DFT results

Compound & Symmetry & Method & Density [g/cm³] & Cohesive energy [eV/atom] & States at Fermi level [per eV per atom] \\
\hline
Fe$_3$Pd & P4/mmm & DFT (r2SCAN) & 8.81 & 4.53 & 0.56 \\